Computed values

At the PBE level, LiNbO3-type FeO$_3$Ti (biaxial ε$_∥$ = -0.5%, (0001) plane) shows a magnetization M of 0.00 Bohr magnetons per atom.

At the PBE+D3(BJ) level, NbS$_4$V (space group P-6m2) shows a magnetization M of 0.16 Bohr magnetons per atom.

According to PBEsol, Co$_3$NV (space group Pm-3m) (+1.5% biaxial strain parallel to (001), zero out-of-plane strain) has a magnetization M of 0.96 Bohr magnetons per atom.

According to PBEsol, Zn2Re2O7 (space group Fd-3m) has a magnetization M of 0.12 Bohr magnetons per atom.

At the vdW-DF-cx level, KLaNbRuO6 (space group F-43m) (remark: doubtful) shows a magnetization M of 0.00 Bohr magnetons per atom.

According to revPBE, CoGaO$_3$ (space group Pm-3m) (keeping the InCoO$_3$ lattice) (remark: doubtful) has a magnetization M of 0.34 Bohr magnetons per atom.

At the PBE level, FGaMnO$_5$Sr$_2$ (space group Pmmm) (+4.5% [100]/[001] shear strain) (remark: not the ground state) shows a magnetization M of 0.30 Bohr magnetons per atom.

At the PBE+U level, FLiNiO (space group P4/nmm) shows a magnetization M of 0.00 Bohr magnetons per atom.

According to PBE+U, Mg$_3$Mn$_2$O$_6$ (space group R-3c) has a magnetization M of 0.18 Bohr magnetons per atom.

At the LDA level, Mn7Co (space group Im-3m) shows a magnetization M of 0.00 Bohr magnetons per atom.

At the PBE level, FeO$_4$P (space group Cmcm) (remark: not the ground state) shows a magnetization M of 0.83 Bohr magnetons per atom.

At the PBE level, CdMn2ZnSe4 (space group Pm) (-1.5% biaxial strain in the (100) plane) shows a magnetization M of 0.00 Bohr magnetons per atom.

At the PBEsol level, Na$_2$O$_3$V (space group Cmc2$_1$) (keeping the Na$_2$SiO$_3$ lattice) shows a magnetization M of 0.17 Bohr magnetons per atom.

According to PBE, AlC$_3$Cr$_4$ (space group P6$_3$/mmc) has a magnetization M of 0.10 Bohr magnetons per atom.

At the PBE level, HfMn$_2$O$_6$Sn (space group R3) shows a magnetization M of 0.00 Bohr magnetons per atom.

At the PBE level, CGaGeV (space group P3m1) (P = 1.5 GPa) shows a magnetization M of 0.18 Bohr magnetons per atom.

At the PBE+D3(BJ) level, Cl$_4$CuHg (space group P-4m2) (remark: doubtful) shows a magnetization M of 0.17 Bohr magnetons per atom.

According to LDA, AlNiS$_7$Y$_3$ (space group P6$_3$) (AFM stacking of FM (0001) layers) has a magnetization M of 0.00 Bohr magnetons per atom.

According to r²SCAN, F$_7$FeTl$_2$Zn (space group Imma) has a magnetization M of 0.00 Bohr magnetons per atom.

At the RPBE level, γ-Ni (-2.25% [110] uniaxial strain, lateral dimensions fixed) shows a magnetization M of 0.66 Bohr magnetons per atom. In the lab, unstrained Ni (Fm-3m) shows a saturation moment per atom of 0.6 μB (bulk value).

At the PBE level, VNbO4 (space group Cmmm) (-0.5% biaxial strain in the (100) plane) shows a magnetization M of 0.31 Bohr magnetons per atom.

At the PBE level, RbKNiSb2 (space group Cmcm) shows a magnetization M of 0.00 Bohr magnetons per atom.

According to PBE+D3(BJ), BrClV (space group Cm) (-0.5% strain applied along the [100] axis) has a magnetization M of 0.00 Bohr magnetons per atom.

At the LDA level, AlNi (space group R-3m) (keeping the PtAl lattice) shows a magnetization M of 0.00 Bohr magnetons per atom.